Calculated properties

Task: estimate the r²SCAN result for AuBaGe$_{2}$Zn (I-4m2).
Answer: quadrupole coupling size (Zn) 7.59 MHz, highest NQR line (Zn) 2.28 MHz, field gradient Vzz (Ge) 5.78 ×10²¹ V/m², field gradient's asymmetry (Ge) 0.54, quadrupole coupling size (Ge) 27.4 MHz and highest NQR line (Ge) 4.45 MHz

Task: estimate the r2SCAN+rVV10 result for C$_{14}$H$_{14}$Cl$_{2}$CuN$_{2}$O (P2$_{1}$).
Answer: quadrupole coupling size (O) 8.29 MHz and highest NQR line (O) 2.37 MHz

Task: estimate the r2SCAN+U result for AlCrIrO$_{6}$ (P4$_{2}$nm).
Answer: quadrupole coupling size (Cr) 10.0 MHz and highest NQR line (Cr) 5.43 MHz

Task: estimate the r²SCAN result for Ba$_{2}$CoGa$_{6}$Rh (R-3m).
Answer: quadrupole coupling size (Ga) 47.8 MHz and highest NQR line (Ga) 24.1 MHz

Q: What does r2SCAN+rVV10 give for RbBr·H$_{2}$O (Pmma)?
A: The quadrupole coupling size (O) is 8.75 MHz, the highest NQR line (O) is 2.38 MHz, the field gradient Vzz (H) is 3.79 ×10²¹ V/m², the field gradient's asymmetry (H) is 0.12, the quadrupole coupling size (H) is 0.262 MHz and the highest NQR line (H) is 0.204 MHz.

Task: estimate the r²SCAN result for SrCuAu2 (R-3m).
Answer: quadrupole coupling size (Cu) 18.5 MHz and highest NQR line (Cu) 9.27 MHz

Q: What does r²SCAN give for K$_{3}$O$_{6}$Sr$_{2}$Ta (C2/m)?
A: The quadrupole coupling size (Ta) is 342 MHz and the highest NQR line (Ta) is 72.6 MHz.

Q: What does r2SCAN+rVV10 give for BiCl$_{6}$Na$_{2}$ (C2/m)?
A: The quadrupole coupling size (Bi) is 45.3 MHz and the highest NQR line (Bi) is 7.39 MHz.

Q: What does r²SCAN give for HfIn$_{9}$La$_{2}$ (P4/mmm)?
A: The quadrupole coupling size (Hf) is 890 MHz and the highest NQR line (Hf) is 191 MHz.

Q: What does r²SCAN give for CaIn$_{4}$Ni (Pmma)?
A: The quadrupole coupling size (Ni) is 5.00 MHz and the highest NQR line (Ni) is 2.80 MHz.

Task: estimate the r²SCAN result for BaIn$_{2}$SrZn$_{2}$ (P-3m1).
Answer: quadrupole coupling size (Sr) 22.8 MHz, highest NQR line (Sr) 3.81 MHz, field gradient Vzz (Zn) 6.08 ×10²¹ V/m², field gradient's asymmetry (Zn) 0.00, quadrupole coupling size (Zn) 17.9 MHz and highest NQR line (Zn) 5.38 MHz

Task: estimate the r2SCAN+U result for Sr2CrMoO6 (C2/m).
Answer: quadrupole coupling size (Cr) 4.52 MHz, highest NQR line (Cr) 2.26 MHz, field gradient Vzz (Mo) 6.69 ×10²¹ V/m², field gradient's asymmetry (Mo) 0.13, quadrupole coupling size (Mo) 3.56 MHz and highest NQR line (Mo) 1.06 MHz

Q: What does r²SCAN give for GaInScZr (P4mm)?
A: The quadrupole coupling size (Zr) is 14.0 MHz, the highest NQR line (Zr) is 4.20 MHz, the field gradient Vzz (In) is -13.2 ×10²¹ V/m², the field gradient's asymmetry (In) is 0.00, the quadrupole coupling size (In) is 247 MHz and the highest NQR line (In) is 41.1 MHz.

Q: What does r²SCAN give for InNi$_{2}$Sc$_{2}$ (Cmmm)?
A: The quadrupole coupling size (Ni) is 23.6 MHz, the highest NQR line (Ni) is 13.1 MHz, the field gradient Vzz (In) is -16.7 ×10²¹ V/m², the field gradient's asymmetry (In) is 0.16, the quadrupole coupling size (In) is 312 MHz and the highest NQR line (In) is 51.9 MHz.

Q: What does r²SCAN give for CeLiOSb (P4/nmm)?
A: The quadrupole coupling size (Sb) is 248 MHz, the highest NQR line (Sb) is 66.2 MHz, the field gradient Vzz (O) is -0.42 ×10²¹ V/m², the field gradient's asymmetry (O) is 0.16, the quadrupole coupling size (O) is 0.257 MHz and the highest NQR line (O) is 0.077 MHz.

Q: What does r²SCAN give for Hf$_{2}$Sc$_{2}$Zr$_{5}$ (C2/m)?
A: The quadrupole coupling size (Hf) is 436 MHz and the highest NQR line (Hf) is 87.6 MHz.